NiAs-type iron mononitride (space group P6$_3$/mmc)
functional: r²SCAN
density of states at the Fermi level: 0.26 per eV per atom

V-Pt-Al compound V$_{12}$Pt$_3$Al (space group Pmmm)
functional: r²SCAN
G-modulus: 112 GPa
elastic modulus (E): 283 GPa
Poisson's ratio σ: 0.26
ρ$_{calc}$: 9.30 g cm⁻³
bulk modulus −V(∂P/∂V): 199 GPa
universal anisotropy factor A$_U$: 0.27